orthorhombic MnFeB₂ (Amm2), j: 0.68, double counting: fixed, bands: pbesol, kelvin: 600 by PBEsol+DMFT at 600 K with J = 0.68 eV and a fixed double counting -> magnetic ions' share of the states at the poorer edge of the gap by DMFT, taken as 0 if there is no gap or a wide band sets it 0.00 %